{"compound": "InGa5As6", "space_group": "R3, No. 146", "method": "PET-MAD-S 1.6 (machine-learned potential)", "remark": "without LO-TO splitting", "highest zone-center phonon frequency [cm⁻¹]": 257}
{"compound": "Mg2RuGa3", "space_group": "R-3m, No. 166", "method": "HSE06", "formation energy [eV per atom]": -0.36}
{"compound": "ZnCdHfO4", "space_group": "Amm2, No. 38", "method": "r²SCAN", "highest zone-centre vibration of the computed cell [cm⁻¹]": 728.2}
{"compound": "BiInTe2", "space_group": "R-3m, No. 166", "method": "LDA", "remark": "doubtful: it includes the strain energy of another functional's geometry", "formation energy [eV per atom]": -0.21}
{"compound": "Cs2MoF5", "space_group": "P4/mmm, No. 123", "system": "biaxial ε∥ = -0.75%, (001) plane", "method": "HSE06", "remark": "not the ground state", "calculated band gap [eV]": 3.34}
{"compound": "Sc2SbS", "space_group": "C2/m, No. 12", "method": "r²SCAN", "lattice constant a [Å]": 6.721, "lattice constant b [Å]": 3.881, "lattice constant c [Å]": 6.902, "density [g/cm³]": 4.754, "mean distance to the nearest neighbour [Å]": 2.718, "mean distance from Sb to its 6 nearest neighbours [Å]": 2.892}
{"compound": "SrMg2TeO6", "space_group": "R-3, No. 148", "system": "under 2.5 GPa", "method": "PBEsol", "static dielectric constant": 11.6}
{"compound": "lead diselenide", "space_group": "I4/mcm, No. 140", "system": "biaxial ε∥ = +1.5%, (001) plane", "method": "PBEsol", "lowest optical phonon at the zone centre (negative if imaginary) [cm⁻¹]": -45.48}